DFT results

an isolated pair of neutral Zr and Sn atoms, lowest electronic state found, classical scattering by the repulsive part of the potential, by centre-of-mass energy / scalar-relativistic Hartree-Fock (remark: not checked against measurements) / transport cross section at 100 eV: 5.49 Å² / transport cross section at 300 eV: 3.36 Å² / transport cross section at 1000 eV: 1.86 Å² / transport cross section at 3000 eV: 0.997 Å²
isolated neutral N–Ga atom pair, lowest-energy state found, classical scattering from the repulsive branch, as a function of c.m. collision energy / scalar-relativistic r2SCAN (remark: not checked against measurements) / transport cross section at 100 eV: 2.19 Å² / transport cross section at 300 eV: 1.23 Å² / transport cross section at 1000 eV: 0.590 Å² / transport cross section at 3000 eV: 0.258 Å²
isolated neutral Sr–Sn atom pair, lowest-energy state found, classical scattering from the repulsive branch, as a function of c.m. collision energy / scalar-relativistic CCSD(T) (remark: not checked against measurements) / transport cross section at 100 eV: 5.43 Å² / transport cross section at 300 eV: 3.31 Å² / transport cross section at 1000 eV: 1.84 Å² / transport cross section at 3000 eV: 0.967 Å²
isolated neutral B–Mn atom pair, lowest-energy state found, classical scattering from the repulsive branch, as a function of c.m. collision energy / scalar-relativistic CCSD(T) (remark: not checked against measurements; less sure, as one determinant describes the pair poorly) / transport cross section at 100 eV: 1.78 Å² / transport cross section at 300 eV: 0.997 Å² / transport cross section at 1000 eV: 0.429 Å² / transport cross section at 3000 eV: 0.171 Å²
isolated neutral Br–Cd atom pair, lowest-energy state found, classical scattering from the repulsive branch, as a function of c.m. collision energy / scalar-relativistic CCSD(T) (remark: not checked against measurements) / transport cross section at 100 eV: 4.73 Å² / transport cross section at 300 eV: 3.03 Å² / transport cross section at 1000 eV: 1.71 Å² / transport cross section at 3000 eV: 0.889 Å²
an isolated pair of neutral Zn and Cd atoms, lowest electronic state found, classical scattering by the repulsive part of the potential, by centre-of-mass energy / scalar-relativistic ωB97M-V (remark: not checked against measurements) / transport cross section at 100 eV: 4.46 Å² / transport cross section at 300 eV: 2.82 Å² / transport cross section at 1000 eV: 1.51 Å² / transport cross section at 3000 eV: 0.808 Å²
an isolated pair of neutral Xe and Ta atoms, lowest electronic state found, classical scattering by the repulsive part of the potential, by centre-of-mass energy / scalar-relativistic r2SCAN (remark: not checked against measurements) / transport cross section at 100 eV: 6.01 Å² / transport cross section at 300 eV: 3.79 Å² / transport cross section at 1000 eV: 2.13 Å² / transport cross section at 3000 eV: 1.20 Å²
isolated neutral F–Ar atom pair, lowest-energy state found, classical scattering from the repulsive branch, as a function of c.m. collision energy / scalar-relativistic PBE0 (remark: not checked against measurements) / transport cross section at 100 eV: 2.16 Å² / transport cross section at 300 eV: 1.26 Å² / transport cross section at 1000 eV: 0.575 Å² / transport cross section at 3000 eV: 0.228 Å²
isolated neutral Na–Zn atom pair, lowest-energy state found, classical scattering from the repulsive branch, as a function of c.m. collision energy / scalar-relativistic Hartree-Fock (remark: not checked against measurements) / transport cross section at 100 eV: 2.81 Å² / transport cross section at 300 eV: 1.65 Å² / transport cross section at 1000 eV: 0.774 Å² / transport cross section at 3000 eV: 0.354 Å²
an isolated pair of neutral S and Ge atoms, lowest electronic state found, classical scattering by the repulsive part of the potential, by centre-of-mass energy / scalar-relativistic LDA (remark: not checked against measurements) / transport cross section at 100 eV: 3.31 Å² / transport cross section at 300 eV: 1.94 Å² / transport cross section at 1000 eV: 1.00 Å² / transport cross section at 3000 eV: 0.474 Å²
isolated neutral He–Cu atom pair, lowest-energy state found, classical scattering from the repulsive branch, as a function of c.m. collision energy / scalar-relativistic MP2 (remark: not checked against measurements) / transport cross section at 100 eV: 1.16 Å² / transport cross section at 300 eV: 0.561 Å² / transport cross section at 1000 eV: 0.225 Å² / transport cross section at 3000 eV: 0.0811 Å²
isolated neutral Sc–Ti atom pair, lowest-energy state found, classical scattering from the repulsive branch, as a function of c.m. collision energy / scalar-relativistic LDA (remark: not checked against measurements) / transport cross section at 100 eV: 3.13 Å² / transport cross section at 300 eV: 1.86 Å² / transport cross section at 1000 eV: 0.962 Å² / transport cross section at 3000 eV: 0.450 Å²
isolated neutral Co–Br atom pair, lowest-energy state found, classical scattering from the repulsive branch, as a function of c.m. collision energy / scalar-relativistic Hartree-Fock (remark: not checked against measurements) / transport cross section at 100 eV: 3.82 Å² / transport cross section at 300 eV: 2.36 Å² / transport cross section at 1000 eV: 1.28 Å² / transport cross section at 3000 eV: 0.648 Å²
isolated neutral Ne–Ni atom pair, lowest-energy state found, classical scattering from the repulsive branch, as a function of c.m. collision energy / scalar-relativistic r2SCAN (remark: not checked against measurements) / transport cross section at 100 eV: 2.49 Å² / transport cross section at 300 eV: 1.42 Å² / transport cross section at 1000 eV: 0.678 Å² / transport cross section at 3000 eV: 0.315 Å²
isolated neutral Ru–Pb atom pair, lowest-energy state found, classical scattering from the repulsive branch, as a function of c.m. collision energy / scalar-relativistic MP2 (remark: not checked against measurements; less sure, as one determinant describes the pair poorly; far from CCSD(T), as second order isn't enough) / transport cross section at 100 eV: 5.63 Å² / transport cross section at 300 eV: 3.70 Å² / transport cross section at 1000 eV: 2.12 Å² / transport cross section at 3000 eV: 1.19 Å²
an isolated pair of neutral Ne and Nb atoms, lowest electronic state found, classical scattering by the repulsive part of the potential, by centre-of-mass energy / scalar-relativistic CCSD(T) (remark: not checked against measurements) / transport cross section at 100 eV: 3.09 Å² / transport cross section at 300 eV: 1.77 Å² / transport cross section at 1000 eV: 0.900 Å² / transport cross section at 3000 eV: 0.413 Å²
isolated neutral O–Sn atom pair, lowest-energy state found, classical scattering from the repulsive branch, as a function of c.m. collision energy / scalar-relativistic r2SCAN (remark: not checked against measurements) / transport cross section at 100 eV: 3.07 Å² / transport cross section at 300 eV: 1.80 Å² / transport cross section at 1000 eV: 0.889 Å² / transport cross section at 3000 eV: 0.405 Å²
isolated neutral Te–Pt atom pair, lowest-energy state found, classical scattering from the repulsive branch, as a function of c.m. collision energy / scalar-relativistic Hartree-Fock (remark: not checked against measurements) / transport cross section at 100 eV: 5.79 Å² / transport cross section at 300 eV: 3.85 Å² / transport cross section at 1000 eV: 2.23 Å² / transport cross section at 3000 eV: 1.25 Å²
an isolated pair of neutral Ag and Bi atoms, lowest electronic state found, classical scattering by the repulsive part of the potential, by centre-of-mass energy / scalar-relativistic CCSD(T) (remark: not checked against measurements) / transport cross section at 100 eV: 5.84 Å² / transport cross section at 300 eV: 3.88 Å² / transport cross section at 1000 eV: 2.23 Å²
isolated neutral Ar–Y atom pair, lowest-energy state found, classical scattering from the repulsive branch, as a function of c.m. collision energy / scalar-relativistic CCSD(T) (remark: not checked against measurements) / transport cross section at 100 eV: 4.43 Å² / transport cross section at 300 eV: 2.55 Å² / transport cross section at 1000 eV: 1.23 Å² / transport cross section at 3000 eV: 0.586 Å²
an isolated pair of neutral Be and I atoms, lowest electronic state found, classical scattering by the repulsive part of the potential, by centre-of-mass energy / scalar-relativistic Hartree-Fock (remark: not checked against measurements; the basis may hold a barely bound electron too tightly) / transport cross section at 3000 eV: 0.256 Å²
an isolated pair of neutral Lu and Hf atoms, lowest electronic state found, classical scattering by the repulsive part of the potential, by centre-of-mass energy / scalar-relativistic LDA (remark: not checked against measurements) / transport cross section at 100 eV: 4.99 Å² / transport cross section at 300 eV: 3.36 Å² / transport cross section at 1000 eV: 2.05 Å² / transport cross section at 3000 eV: 1.22 Å²
an isolated pair of neutral Zr and La atoms, lowest electronic state found, classical scattering by the repulsive part of the potential, by centre-of-mass energy / scalar-relativistic ωB97M-V (remark: not checked against measurements) / transport cross section at 100 eV: 5.54 Å² / transport cross section at 300 eV: 3.53 Å² / transport cross section at 1000 eV: 1.93 Å² / transport cross section at 3000 eV: 1.04 Å²
isolated neutral As–Sb atom pair, lowest-energy state found, classical scattering from the repulsive branch, as a function of c.m. collision energy / scalar-relativistic PBE0 (remark: not checked against measurements) / transport cross section at 100 eV: 4.75 Å² / transport cross section at 300 eV: 3.02 Å² / transport cross section at 1000 eV: 1.70 Å² / transport cross section at 3000 eV: 0.884 Å²
isolated neutral Cr–Ni atom pair, lowest-energy state found, classical scattering from the repulsive branch, as a function of c.m. collision energy / scalar-relativistic r2SCAN (remark: not checked against measurements) / transport cross section at 100 eV: 3.03 Å² / transport cross section at 300 eV: 1.89 Å² / transport cross section at 1000 eV: 1.02 Å² / transport cross section at 3000 eV: 0.541 Å²
isolated neutral Sb–Re atom pair, lowest-energy state found, classical scattering from the repulsive branch, as a function of c.m. collision energy / scalar-relativistic LDA (remark: not checked against measurements) / transport cross section at 100 eV: 5.59 Å² / transport cross section at 300 eV: 3.65 Å² / transport cross section at 1000 eV: 2.10 Å² / transport cross section at 3000 eV: 1.19 Å²
an isolated pair of neutral V and Hf atoms, lowest electronic state found, classical scattering by the repulsive part of the potential, by centre-of-mass energy / scalar-relativistic PBE0 (remark: not checked against measurements) / transport cross section at 100 eV: 3.91 Å² / transport cross section at 300 eV: 2.55 Å² / transport cross section at 1000 eV: 1.47 Å² / transport cross section at 3000 eV: 0.792 Å²
an isolated pair of neutral N and Kr atoms, lowest electronic state found, classical scattering by the repulsive part of the potential, by centre-of-mass energy / scalar-relativistic PBE0 (remark: not checked against measurements) / transport cross section at 100 eV: 2.59 Å² / transport cross section at 300 eV: 1.51 Å² / transport cross section at 1000 eV: 0.688 Å² / transport cross section at 3000 eV: 0.300 Å²
isolated neutral Rh–W atom pair, lowest-energy state found, classical scattering from the repulsive branch, as a function of c.m. collision energy / scalar-relativistic MP2 (remark: not checked against measurements; far from CCSD(T), as second order isn't enough) / transport cross section at 100 eV: 4.70 Å²
isolated neutral N–Ge atom pair, lowest-energy state found, classical scattering from the repulsive branch, as a function of c.m. collision energy / scalar-relativistic LDA (remark: not checked against measurements) / transport cross section at 100 eV: 2.27 Å² / transport cross section at 300 eV: 1.28 Å² / transport cross section at 1000 eV: 0.605 Å² / transport cross section at 3000 eV: 0.266 Å²
isolated neutral Hf–Re atom pair, lowest-energy state found, classical scattering from the repulsive branch, as a function of c.m. collision energy / scalar-relativistic PBE0 (remark: not checked against measurements) / transport cross section at 100 eV: 4.92 Å² / transport cross section at 300 eV: 3.41 Å² / transport cross section at 1000 eV: 2.10 Å² / transport cross section at 3000 eV: 1.25 Å²
isolated neutral Cd–La atom pair, lowest-energy state found, classical scattering from the repulsive branch, as a function of c.m. collision energy / scalar-relativistic PBE0 (remark: not checked against measurements) / transport cross section at 100 eV: 5.61 Å² / transport cross section at 300 eV: 3.58 Å² / transport cross section at 1000 eV: 2.06 Å² / transport cross section at 3000 eV: 1.11 Å²